Crystal; Case; Method; Remark; E(+6/+5) − EV, with EV of amorphous InGaZn4O7 [eV]
C on O's site near the interface of amorphous HfO2 on amorphous InGaZn4O7; 0.2 Å into the amorphous HfO2 from interface 1; HISS; "one site in one model; one charge is only metastable; includes a wider rearrangement of the stack; an unsure charge correction; its depth differs with its charge; the same calculation in HSE06 missed its lab check"; 3.67